First-principles data

Q: What does DFT-LDA give for YLaSi2O7 [C2]?
A: The lattice parameter a is 7.028 angstrom, the b lattice parameter is 9.041 angstrom, the lattice parameter c is 4.695 angstrom, the density is 4.486 g/cc, the average distance from each atom to its closest neighbor is 1.747 angstrom and the La–neighbour distance averaged over the 6 closest atoms is 2.400 angstrom.

Q: What does r2SCAN meta-GGA give for the neutral zirconium vacancy in Mo$_2$Zr [I4$_1$/amd] ((001)-oriented, in-plane biaxial strain of -0.8%, supercell size 24 atoms)?
A: The average DOS within approximately ±0.4 eV of the Fermi level is 0.796 states/eV per atom.

Task: estimate the DFT-LDA result for ScZnAlO4 [Imma].
Answer: atomic volume 10 Å³/atom

Task: estimate the r2SCAN meta-GGA result for the (100) surface of Ga2AlAs3 [Imm2] (6.0 Å film).
Answer: EA 4.8 eV

Q: What does DFT-LDA give for anti-CdCl2-type dicesium oxide(11$\bar{2}$0) surface (10.3 Å slab) (remark: doubtful: it includes the strain energy of another functional's geometry)?
A: The surface energy is 0.3 J/m^2.

Task: estimate the DFT (PBE) result for sulfur incorporated on the nitrogen sublattice (next to 1 Ge and 2 Si) in GeSiN$_2$O [P2$_1$] (12.5% S substitution).
Answer: cell spin magnetic moment 1 Bohr magnetons and maximum atom-resolved spin moment 0.647 Bohr magnetons

Task: estimate the MACE-MPA-0 (machine-learned potential) result for ZnCdSSe(11$\bar{2}$0) surface [R3m] (8.0 Å slab).
Answer: surface energy 0.2 J/m^2

Q: What does DFT-LDA give for InAlScYN$_4$ [Pmm2] (remark: doubtful: it includes the strain energy of another functional's geometry)?
A: The mixing energy relative to YScIn$_2$N$_4$ and YScAl$_2$N$_4$ in the Pmm2 structure is 90.60 meV per atom.